Calculated properties

When the ligand redistribution PtCl2(CO)2(g) + GeH4(g) → PtHCl(CO)2(g) + GeH3Cl(g) is calculated with transition-state theory with Eckart tunneling on ωB97M-V//ωB97X-D3(BJ) (remark: not checked against measurements), the common logarithm of the limiting high-pressure reaction probability per collision at 100 °C is -17.9, the common logarithm of the limiting high-pressure reaction probability per collision at 200 °C is -15.0, the common logarithm of the limiting high-pressure reaction probability per collision at 300 °C is -13.1 and the common logarithm of the limiting high-pressure reaction probability per collision at 400 °C is -11.7.